DFT results

According to RPBE, intact Ga–O bond near the amorphous HfO2/amorphous InGaZnO4 interface (1.4 Å into the amorphous InGaZnO4 from interface 1, total charge 0, reaction: among the atoms of Ga-O + HF, a step that breaks Ga-O, In-O, In-O, In-O, In-F, In-O, In-O, Zn-O, Zn-O, O-Hf, O-Hf and Hf-O and forms Ga-F, Ga-O, Ga-O, Ga-O, In-O, In-O, In-O, In-O, Zn-O, O-Hf, Hf-O, Hf-O and Hf-H) (remark: one path at one site in one model; a more direct path may be much lower; may include a change elsewhere in the stack; not checked against measurements) has an apparent reaction barrier measured from the isolated neutral site and gaseous HF of 1.22 eV.